Q: What does LDA give for CdScS2 in R-3m, rhombohedral (using the MgScS2 cell parameters)?
A: The electronic DOS in a window of about ±0.2 eV centered on the Fermi energy is 0.581 states/eV per atom and the average v_F is 3.053 10⁵ m/s.

Task: estimate the vdW-DF2 result for YRuZn in P-6m2, hexagonal.
Answer: electronic DOS in a window of about ±0.2 eV centered on the Fermi energy 0.437 states/eV per atom and average v_F 5.195 10⁵ m/s

Q: What does LDA give for TiTa3Si2 in Fmm2, orthorhombic?
A: The electronic DOS in a window of about ±0.2 eV centered on the Fermi energy is 0.629 states/eV per atom.

Task: estimate the r²SCAN result for Ti3Al in I4/mmm, tetragonal (using the Ti3In cell parameters).
Answer: electronic DOS in a window of about ±0.2 eV centered on the Fermi energy 0.994 states/eV per atom, average v_F 2.205 10⁵ m/s, intraband plasma frequency ω_p (isotropic average) 3.048 eV, bare in-plane plasma frequency ω_p,ab 3.444 eV, ⟨ρλ⟩ (orientational average) 15.27 10⁻¹⁶ Ω m² and ab-plane ρ × λ 12.04 10⁻¹⁶ Ω m²

Task: estimate the OFR2 result for WRuCoNi in Pmmm, orthorhombic (+1% (001) biaxial strain).
Answer: electronic DOS in a window of about ±0.2 eV centered on the Fermi energy 0.638 states/eV per atom, average v_F 3.157 10⁵ m/s, degree of spin polarisation around E_F -8.88 % and largest atomic spin magnetic moment 0.794 Bohr magnetons

Q: What does rMS-RPBEl give for AgLaRu2Ge2 in P4mm, tetragonal?
A: The electronic DOS in a window of about ±0.2 eV centered on the Fermi energy is 0.293 states/eV per atom.

Q: What does HSE06 give for Sc4SiSeS2 in P2/m, monoclinic?
A: The electronic DOS in a window of about ±0.2 eV centered on the Fermi energy is 0.293 states/eV per atom.

Task: estimate the r²SCAN result for Y2Zn6In in P-3m1, trigonal.
Answer: electronic DOS in a window of about ±0.2 eV centered on the Fermi energy 0.549 states/eV per atom

Task: estimate the optB86b-vdW result for LuOsSi3 in I4mm, tetragonal.
Answer: electronic DOS in a window of about ±0.2 eV centered on the Fermi energy 0.371 states/eV per atom

Task: estimate the HSE06 result for MoAgNi2 in Pmm2, orthorhombic (using the MoRuNi2 cell parameters).
Answer: electronic DOS in a window of about ±0.2 eV centered on the Fermi energy 0.650 states/eV per atom and average v_F 3.243 10⁵ m/s

Task: estimate the LDA result for Ag5Pd in R32, rhombohedral (using the Ag5In cell parameters).
Answer: electronic DOS in a window of about ±0.2 eV centered on the Fermi energy 0.293 states/eV per atom

Task: estimate the r2SCAN+rVV10 result for NbZrTa2N4 in Pmm2, orthorhombic.
Answer: electronic DOS in a window of about ±0.2 eV centered on the Fermi energy 0.329 states/eV per atom